Formula & Space group & Case & Functional & Remark & Result \\
\hline
trigonal Mo3Si5C8 & #156 & N substitutional on C (site 4 of 8), 12.5% N substitution & BLYP & - & electronic density of states near the Fermi level (within about 0.4 eV) 0.425 states/eV per atom \\
tetragonal HfPdBi & #107 & (110) surface, 14.3 Å thick & r2SCAN+SOC & doubtful: it includes the strain energy of another functional's geometry & surface energy σ 1.0 J/m2 \\